Computed values

With PET-OMat-S+D3(BJ) (machine-learned potential), we obtain for lanthanum orthoarsenate (space group I4₁/amd, No. 141) (4 GPa) (remark: without LO-TO splitting) a top zone-centre optical mode of 851 cm^-1.

With DFT (PBE), we obtain for Zr₂SnBaO₆ (space group I4̄2m, No. 121) a theoretical smallest direct gap of 2.756 eV.

Calculations on Ni₂RbF₅ (space group Imma, No. 74) with r2SCAN meta-GGA yield a largest local magnetic moment (spin contribution) of 1.780 μ_B.

Calculations on CuGa5Se8 (space group P-42m) (-3.6% uniaxial strain along [110]) with DFT (PBEsol) yield a strain energy Es of 8.402 meV atom⁻¹ and a σ (uniaxial, tension positive) of -3.267 GPa.

Calculations on ordered Hf₀.₅Ti₀.₅O₂ (space group Pmn2₁, No. 31) with DFT (PBE) yield an a-axis length of 3.919 Å, a unit-cell edge length b of 6.249 Å, a lattice constant c of 9.308 Å, a volumetric mass density of 4.230 g/cc, a mean nearest-neighbor separation of 1.898 Å and a smallest first-neighbour distance of oxygen of 1.801 Å. In the lab, Hf0.5Ti0.5O2 (Pbcn) shows a density of 7.21 g/cm³.

Calculations on Zn₃Mg₃S₅Te (space group P3m1, No. 156) with PET-OMAD-S (machine-learned potential) yield a bulk modulus of 58 GPa.

With MACE-MPA-0 (machine-learned potential), we obtain for AlBN₂ (space group P4̄m2, No. 115) ((110) biaxial strain, ε = +2%) a cell volume per atom of 8.3 Å3/atom.

Calculations on In2Al2N3Sb (space group P3m1) (-3% biaxial strain in the (0001) plane, other dimensions held) with r2SCAN+D3(BJ) yield a mean nearest-neighbor separation of 2.047 Å, a smallest first-neighbour distance of indium of 2.045 Å and a maximum first-shell bond length around indium of 2.219 Å.

Calculations on Ti₂ZrSr₃O₉ (space group Cmmm, No. 65) ((001) biaxial strain, ε = -0.75%) with r2SCAN meta-GGA yield an a-axis length of 5.594 Å, a unit-cell edge length b of 16.79 Å, a lattice constant c of 4.033 Å, a volumetric mass density of 5.207 g/cc, a mean nearest-neighbor separation of 2.105 Å and a smallest first-neighbour distance of titanium of 1.918 Å.

Calculations on HgCdPdEu (space group F4̄3m, No. 216) (lattice parameters set to EuPdCdZn values) with DFT (PBEsol) yield a D(E) averaged from about 0.2 eV below to about 0.2 eV above EF of 1.284 states/eV per atom, a ⟨vF⟩ of 2.821 10⁵ m/s, a degree of spin polarisation around EF of 59.46 % and a largest local magnetic moment (spin contribution) of 6.465 μ_B.

Calculations on BiY₃O₄Se₂ (space group Amm2, No. 38) ((010) biaxial strain, ε = -0.5%) with r2SCAN meta-GGA yield a maximum first-shell bond length around yttrium of 2.250 Å and an out-of-plane strain ε⊥ for the (010) orientation of 0.268 %.

Calculations on zinc-blende aluminum monophosphide with DFT-LDA yield a cell volume per atom of 20.2 Å3/atom.